{"formula": "CoTa", "sg": "Pm-3m", "xc": "PBEsol", "remark": "not the ground state", "magnetic moment per atom [μB/atom]": 0.8}
{"formula": "B20 chromium monogermanide", "sg": "P213", "case": "+1.5% axial strain in the [111] direction", "xc": "N12", "magnetic moment per atom [μB/atom]": 0.4}
{"formula": "MnRbSb", "sg": "P4/nmm", "case": "in the RbMnAs lattice", "xc": "BEEF-vdW", "magnetic moment per atom [μB/atom]": 0.0}
{"formula": "Ga2MnO8Sb", "sg": "Cmmm", "case": "15 GPa", "xc": "r2SCAN+rVV10", "magnetic moment per atom [μB/atom]": 0.2}
{"formula": "CoCu", "sg": "R-3m", "xc": "PBEsol", "magnetic moment per atom [μB/atom]": 0.8}
{"formula": "In3Mn2Ni", "sg": "P4/mmm", "xc": "BLYP", "magnetic moment per atom [μB/atom]": 1.0}
{"formula": "CaCo4Mg", "sg": "F-43m", "xc": "PBEsol", "magnetic moment per atom [μB/atom]": 0.9}
{"formula": "CsF6Fe", "sg": "R-3", "xc": "RS-DDH", "magnetic moment per atom [μB/atom]": 0.4}
{"formula": "sodium hexafluoroiridate(IV)", "sg": "P-31m", "case": "15 GPa", "xc": "rev-vdW-DF2", "magnetic moment per atom [μB/atom]": 0.1}
{"formula": "MnIrZn4", "sg": "C2/m", "xc": "optB88-vdW", "magnetic moment per atom [μB/atom]": 0.0}
{"formula": "Ni7Zr", "sg": "P-6m2", "case": "in the NbNi7 lattice", "xc": "GAM", "magnetic moment per atom [μB/atom]": 0.2}
{"formula": "MnTe2", "sg": "Cmce", "case": "+0.8% biaxial strain in the (001) plane", "xc": "r2SCAN+rVV10", "magnetic moment per atom [μB/atom]": 1.1}